Computed values

Ge₂BiO₃ (space group C2/m) by r2SCAN+rVV10 => formation energy -1.1 eV/atom
C₂₀H₁₂Cl₂N₄O₄ (space group Cc) by r2SCAN+D3(BJ) => formation energy -0.2 eV/atom
GaTaO₄ (gallium tantalate) (space group Cmmm) by MS2 (remark: doubtful: it includes the strain energy of another functional's geometry) => formation energy -2.4 eV/atom
YFeO₃ (yttrium orthoferrite) (space group R-3c) by BEEF-vdW (remark: doubtful: it includes the strain energy of another functional's geometry) => formation energy -2.4 eV/atom
W4Mn3 (space group R-3m) by r²SCAN (remark: doubtful) => formation energy 0.2 eV/atom
Pd₂ScTe₃ (space group P-3m1) by rVV10 (remark: doubtful: it includes the strain energy of another functional's geometry) => formation energy -0.4 eV/atom
K₄LiCuAsBi (space group Cm) by r²SCAN => formation energy -0.5 eV/atom
Hg₂Zn₅S₄Se₃ (space group R3m) by r²SCAN => formation energy -0.7 eV/atom
Bi5SnS5 (space group C2/m) by r²SCAN => formation energy -0.1 eV/atom
Zn₂OSe (space group P4/nmm) by MS1 => formation energy -0.8 eV/atom
orthorhombic palladium monosilicide by r²SCAN => formation energy -0.5 eV/atom [experimental value: formation enthalpy -54 kJ/mol]
CdHg3Zn3Se7 (space group R3m) by PET-MAD-S 1.6 (machine-learned potential) => formation energy -0.6 eV/atom